compound & case & theory & remark & quadrupole coupling C_Q of ¹⁷O [MHz] \\
\hline
amorphous form of InGaZnO4 & O atom (bonded to 2 In and 1 Ga; 1.93 Å from the defect) at interstitial H (charge -1; as a hydroxyl; nearest metals In at 2.6 Å, Zn at 2.6 Å, Ga at 2.7 Å, Ga at 2.8 Å and In at 3.0 Å) & HSE06 on r²SCAN geometries & such values missed their lab check; a learned potential made the glass; metals trap two of the electrons, and in HSE06 such forms are almost never as stable as charge +1; includes a lasting rearrangement of the glass; the sign means little, as η is near 1 & 3.98 \\